Computed values

## O(2×2)/Ru(0001) surface with hcp-site O at 1/4 ML coverage, surface Ru atom (bonded to O and 9 Ru, and to C of the adsorbate; 1.1 Å below the adsorbate-free surface's top heavy atom) beside the adsorbed product of the step Pt(MeCp)Me3 → C9H15Pt* + H* (Pt(MeCp)Me3 dissociates at a C-H bond of the ring's methyl), surface concentration Γ = 0.99 nm⁻²
RPBE ΔSCF on r²SCAN+rVV10 geometries results
remark: its lab check passed, but had no case like this; the product may have lower forms
core-level Ru 3d5/2 binding energy (from the Fermi level, calibrated to one measured line): 280.11 eV
core-level Ru 3d5/2 binding-energy shift (relative to the substrate's own line): 0.11 eV